DFT results

Formula  Space group  System  Functional  Remark  Result
low-cristobalite SiO2 (101) facet terminated by single silanols at 4.9/nm²  -  Cl atom (in CH4Cl2HfN; bonded to Hf; one of 2 alike) of the adsorbed product of the step O-HfCl3* + MeNH2 → O-HfCl2(NHMe)* + HCl (earlier: HfCl4 binds at O-H and loses Cl as HCl), coverage = 0.61/nm2  HSE06 ΔSCF on r2SCAN+rVV10 geometries  not checked against measurements; the product may have lower forms  core-level Cl 2p3/2 binding-energy shift (relative to Cl bonded to Hf in gaseous HfCl4) -1.41 eV
3C-SiC  F-43m  Te on C's site, charge +1, 1 unpaired electron, no free-carrier scattering, 1e20 defects/cm³  PBEsol (partly with r2SCAN force constants) + T-matrix and Boltzmann transport  the same calculation in r2SCAN missed its lab check on dopants that give free carriers; the defect's scattering is probably a little low; leaves out scattering by the defect's spin or reorientation; may not be converged in the phonon mesh  lattice thermal conductivity at 200 K 209 W/(m K); lattice thermal conductivity at 400 K 136 W/(m K); lattice thermal conductivity at 600 K 101 W/(m K)
clean Ru(0001) surface  -  dicarbonyl(methylcyclopentadienyl)(nitrosyl)molybdenum adsorbed, 1.01 nm² of surface per supercell  r2SCAN+rVV10  -  molecular adsorption energy (negative if bound) -5.00 eV
an isolated pair of neutral Li and W atoms  -  lowest electronic state found, classical scattering by the repulsive part of the potential, by centre-of-mass energy  scalar-relativistic MP2  not checked against measurements; less sure, as one determinant describes the pair poorly  momentum-transfer cross section (at 100 eV) 2.09 Å²; momentum-transfer cross section (at 300 eV) 1.13 Å²; momentum-transfer cross section (at 1000 eV) 0.514 Å²; momentum-transfer cross section (at 3000 eV) 0.218 Å²
perovskite BaTiO3 with 5 Ti replaced by Hf in a supercell of 8 formula units  -  one quasi-random cell, stress-free, space group Amm2, pseudocubic axes a ≤ b ≤ c  DFT-PBEsol  not checked against measurements; the cell is polar, so this may be a frozen ferroelectric's response; its symmetry isn't settled; includes local shifts around the defects  ionic polarization from formal charges 10.2 μC/cm²
(01-12) GaF3 at the fivefold site  -  reaction Ga* + 3 F* + 3 HCOOH(g) → Ga vacancy + Ga(HCOO)3(g) + 3 HF(g) at a top Ga atom (originally bonded to 5 F), periodic surface cell, 2.01 nm² in area  RPBE//r2SCAN+rVV10  r2SCAN+rVV10 missed its lab check on which materials etch  overall reaction energy per atom removed 2.18 eV
gaseous 1,3-dimethylimidazol-2-ylidene (IMe)  -  N atom (bonded to 3 C; one of 2 alike), isolated molecule  RPBE ΔSCF on r2SCAN+rVV10 geometries  -  core-level N 1s binding energy (from the vacuum level, calibrated to one measured line) 405.73 eV; core-level N 1s binding-energy shift (relative to N bonded to 3 H in gaseous NH3) 0.21 eV
amorphous indium gallium zinc oxide with an atomic ratio of In:Ga:Zn = 4:1:1  -  Ga atom (bonded to 4 O; to 5 O without the defect; 3.73 Å from the defect) at an O vacancy (charge 0; the missing O was bonded to 3 In and 1 Zn; nearest metals In at 1.9 Å, In at 2.0 Å, In at 2.4 Å, Zn at 2.7 Å and Ga at 3.6 Å)  DFT-r2SCAN  such values missed their lab check; a learned potential made the glass; it may ionize in a larger cell  quadrupole coupling C_Q of ⁷¹Ga -21.3 MHz; field-gradient asymmetry η 0.50
the aqueous equilibrium [Pb(H2O)6]²⁺ + C6H5O7³⁻ ⇌ [Pb(C6H5O7)(H2O)2]⁻ + 4 H2O  -  ligand, in any protonation state: citrate  ωB97M-V/C-PCM//B3LYP-D4 with no outer waters  the same calculation in ωB97M-V/SMD missed its lab check  log10 of the binding constant at 25 °C 31.6
one W-for-Al substitution 5.3 Å deep in Al3Ta(110) with Al termination  -  -  rev-vdW-DF2  this method missed its lab check on pure metals  substitution energy (W taken from solid W, Al returned to solid Al) 1.84 eV
OH-terminated amorphous HfO2 (6.7 OH nm⁻²)  -  S atom (bonded to H and C, and to Hf of the surface) of intact adsorbed HexSH, coverage = 0.84/nm2  r2SCAN ΔSCF on r2SCAN+rVV10 geometries  its lab check passed, but had no case like this; one small patch, and a learned potential made the glass  core-level S 2p3/2 binding energy (from the vacuum level of the adsorbate-free surface, calibrated to one measured line) 168.08 eV
intermediate in the aqueous cleavage of the Si-O bond of Si(OSiH3)2(SiH3)-OSiH3 (a cluster model of silicon's native oxide) by F⁻  -  3 further explicit waters, etchant at 1 mol/L, associative path; at this point: adduct  B3LYP-D4/C-PCM  -  Si-O distance (bond to the leaving group) 1.676 Å; Si-F distance (new bond) 1.804 Å; angle between the new bond and the bond to the leaving group 89 degrees
amorphous InGaZnO4 (a-InGaZnO4)  -  O atom (bonded to 1 In, 2 Ga and 1 Zn; 2.44 Å from the defect) at interstitial H (charge -1; as a hydroxyl; nearest metals Ga at 2.3 Å, Ga at 2.4 Å, Zn at 2.4 Å, In at 2.6 Å and Zn at 2.7 Å)  HSE06 on r2SCAN geometries  such values missed their lab check; a learned potential made the glass; it may ionize in a larger cell; metals trap two of the electrons, and in HSE06 such forms are almost never as stable as charge +1; includes a lasting rearrangement of the glass  quadrupole coupling C_Q of ¹⁷O -1.86 MHz
adsorbed methanol (MeOH) on the bare (111) facet of Cu2O  -  adsorbed without dissociation, 0.81/nm²  r2SCAN+rVV10  -  deformation energy of the surface 0.41 eV; deformation energy of the adsorbate 0.04 eV; interaction energy of the deformed adsorbate and surface -1.66 eV; nonlocal dispersion term of the adsorption energy -0.19 eV; zero-point energy change on adsorption 0.07 eV; highest harmonic wavenumber of the adsorbate 3351 cm-1
isolated neutral Lu–Au diatomic system  -  lowest-energy state found, classical scattering from the repulsive branch, as a function of c.m. collision energy  scalar-relativistic MP2  not checked against measurements  momentum-transfer cross section (at 100 eV) 5.32 Å²; momentum-transfer cross section (at 300 eV) 3.57 Å²
gaseous Rh(allyl)(CO)2  -  name: (allyl)dicarbonylrhodium  ωB97M-V without VV10//ωB97X-D3(BJ)  not checked against measurements  mean static electronic polarizability 15.0 Å³